PBEsol on r²SCAN+rVV10 geometries predicts that a rocksalt-structured MgO/BeO superlattice with (110) interfaces (5 and 1 cation planes in turn, stress-free, space group Pm, pseudocubic axes a ≤ b) (remark: not checked against measurements) has a site-averaged aa component of the O Born effective charge tensor of -1.95 e, an average Born effective charge of O along the b axis of -1.95 e and a ⟨Z*<sub>cc</sub>⟩ of O of -1.94 e.

PBEsol on r²SCAN+rVV10 geometries gives SrTiO<sub>3</sub> in its perovskite form ((001)-oriented film under -1% biaxial strain, space group I4cm, pseudocubic setting with a ≤ b) (remark: not checked against measurements) a site-averaged aa component of the O Born effective charge tensor of -3.26 e, an average Born effective charge of O along the b axis of -3.26 e and a ⟨Z*<sub>cc</sub>⟩ of O of -3.09 e.

PBEsol on r²SCAN+rVV10 geometries predicts that a rocksalt-structured SrO/BaO superlattice with (110) interfaces (2 and 2 cation planes in turn, stress-free, space group Pmmn, pseudocubic axes a ≤ b) (remark: not checked against measurements) has a site-averaged aa component of the O Born effective charge tensor of -2.60 e, an average Born effective charge of O along the b axis of -2.60 e and a ⟨Z*<sub>cc</sub>⟩ of O of -2.64 e.

PBEsol on r²SCAN+rVV10 geometries gives the Ruddlesden-Popper phase Ca<sub>3</sub>Zr<sub>2</sub>O<sub>7</sub> ((001) film at -2% biaxial strain, space group Cmc21, the ideal Ruddlesden-Popper cell's axes a ≤ b) (remark: not checked against measurements) a site-averaged aa component of the O Born effective charge tensor of -2.67 e, an average Born effective charge of O along the b axis of -2.67 e and a ⟨Z*<sub>cc</sub>⟩ of O of -2.55 e.

PBEsol on r²SCAN+rVV10 geometries gives rutile TiO2 with 2 Y for Ti and 1 O vacancy in 24 formula units (lowest arrangement found, stress-free, space group P1, the ideal rutile cell's axes a ≤ b) (remark: not checked against measurements; the rutile cell can't hold a distortion that may lower it) a site-averaged aa component of the O Born effective charge tensor of -2.85 e, an average Born effective charge of O along the b axis of -2.86 e and a ⟨Z*<sub>cc</sub>⟩ of O of -3.46 e.

PBEsol on r²SCAN+rVV10 geometries gives CaTiO<sub>3</sub> in its perovskite form (Pnma, stress-free, axes a<sub>pc</sub> ≤ b<sub>pc</sub> ≤ c<sub>pc</sub>) (remark: not checked against measurements) a site-averaged aa component of the O Born effective charge tensor of -3.14 e, an average Born effective charge of O along the b axis of -3.15 e and a ⟨Z*<sub>cc</sub>⟩ of O of -3.15 e.

PBEsol on r²SCAN+rVV10 geometries gives Al-doped rutile TiO<sub>2</sub> with 2 Al replacing Ti and 1 O vacancy per 8 formula units (lowest-energy config. found, (101) film, ε<sub>biaxial</sub> = +1%, SG P1, ideal rutile a, b, c axes) (remark: not checked against measurements) a site-averaged aa component of the O Born effective charge tensor of -2.49 e, an average Born effective charge of O along the b axis of -2.51 e and a ⟨Z*<sub>cc</sub>⟩ of O of -3.02 e.

PBEsol on r²SCAN+rVV10 geometries predicts that perovskite SrZrO3 ((001) film at +3% biaxial strain, space group Pnma, pseudocubic axes a ≤ b) (remark: not checked against measurements) has a site-averaged aa component of the O Born effective charge tensor of -2.79 e, an average Born effective charge of O along the b axis of -2.79 e and a ⟨Z*<sub>cc</sub>⟩ of O of -2.85 e.

PBEsol on r²SCAN+rVV10 geometries predicts that Bi-substituted anatase TiO<sub>2</sub> with 2 Bi on the Ti sublattice and 1 vacancy on the O sublattice per 12 f.u. (most favorable arrangement found, P1 symmetry, no external stress, a ≤ b in the ideal anatase frame) (remark: not checked against measurements; the anatase cell is partly reconstructed) has a site-averaged aa component of the O Born effective charge tensor of -2.84 e, an average Born effective charge of O along the b axis of -2.94 e and a ⟨Z*<sub>cc</sub>⟩ of O of -2.68 e.

PBEsol on r²SCAN+rVV10 geometries gives a (001)-oriented TiO<sub>2</sub>/SiO<sub>2</sub> superlattice in the rutile structure (space group P-421m, 2 cation layers alternating with 2, stress-free, rutile prototype axes with b ≥ a) (remark: not checked against measurements) a site-averaged aa component of the O Born effective charge tensor of -2.54 e, an average Born effective charge of O along the b axis of -2.54 e and a ⟨Z*<sub>cc</sub>⟩ of O of -2.82 e.

PBEsol on r²SCAN+rVV10 geometries gives rutile TiO2 with 1 Pb for Ti and 2 interstitial H in 8 formula units (lowest arrangement found, stress-free, space group Cm, the ideal rutile cell's axes a ≤ b) (remark: not checked against measurements) a site-averaged aa component of the O Born effective charge tensor of -2.58 e, an average Born effective charge of O along the b axis of -2.75 e, a ⟨Z*<sub>cc</sub>⟩ of O of -3.01 e, a site-averaged aa component of the H Born effective charge tensor of 0.62 e, an average Born effective charge of H along the b axis of 0.46 e and a ⟨Z*<sub>cc</sub>⟩ of H of 0.34 e.

PBEsol on r²SCAN+rVV10 geometries gives (Al, Li) co-doped rutile TiO<sub>2</sub> (2 Ti-site Al and 2 interstitial Li in 8 f.u.) (space group C2, lowest-energy configuration sampled, fully relaxed at zero pressure, a ≤ b in the parent rutile frame) (remark: not checked against measurements) a site-averaged aa component of the O Born effective charge tensor of -2.38 e, an average Born effective charge of O along the b axis of -2.48 e, a ⟨Z*<sub>cc</sub>⟩ of O of -3.02 e, a site-averaged aa component of the Li Born effective charge tensor of 1.03 e, an average Born effective charge of Li along the b axis of 1.06 e and a ⟨Z*<sub>cc</sub>⟩ of Li of 1.15 e.

PBEsol on r²SCAN+rVV10 geometries gives anatase-phase TiO<sub>2</sub> with 1 Ti replaced by Y and 1 O replaced by Cl in a cell of 16 formula units (lowest-energy config. found, stress = 0, SG Pm, ideal anatase axes a ≤ b) (remark: not checked against measurements) a site-averaged aa component of the O Born effective charge tensor of -3.11 e, an average Born effective charge of O along the b axis of -3.01 e, a ⟨Z*<sub>cc</sub>⟩ of O of -2.81 e, a site-averaged aa component of the Cl Born effective charge tensor of -0.43 e, an average Born effective charge of Cl along the b axis of -2.07 e and a ⟨Z*<sub>cc</sub>⟩ of Cl of -0.89 e.

PBEsol on r²SCAN+rVV10 geometries gives Ga-doped rutile TiO<sub>2</sub> with 2 Ga replacing Ti and 1 O vacancy per 8 formula units ((101) film strained to lattice-match MoO<sub>2</sub>, minimum-energy configuration among those sampled, P1 space group, ideal rutile coordinate system) (remark: not checked against measurements; for one orientation of the dopants) a site-averaged aa component of the O Born effective charge tensor of -2.39 e, an average Born effective charge of O along the b axis of -2.66 e and a ⟨Z*<sub>cc</sub>⟩ of O of -3.10 e.

PBEsol on r²SCAN+rVV10 geometries predicts that the Ruddlesden-Popper phase Ba<sub>3</sub>Zr<sub>2</sub>O<sub>7</sub> (I4/mmm film, (001) orientation, biaxial strain of 0%, a ≤ b along the ideal Ruddlesden-Popper axes) (remark: not checked against measurements; functionals give different space groups) has a site-averaged aa component of the O Born effective charge tensor of -2.83 e, an average Born effective charge of O along the b axis of -2.83 e and a ⟨Z*<sub>cc</sub>⟩ of O of -2.83 e.

PBEsol on r²SCAN+rVV10 geometries predicts that a (001)-oriented TiO<sub>2</sub>/HfO<sub>2</sub> superlattice in the rutile structure (space group C2/m, 5 cation layers alternating with 1, stress-free, rutile prototype axes with b ≥ a) (remark: not checked against measurements; the rutile cell can't hold a distortion that may lower it) has a site-averaged aa component of the O Born effective charge tensor of -3.00 e, an average Born effective charge of O along the b axis of -3.00 e and a ⟨Z*<sub>cc</sub>⟩ of O of -3.63 e.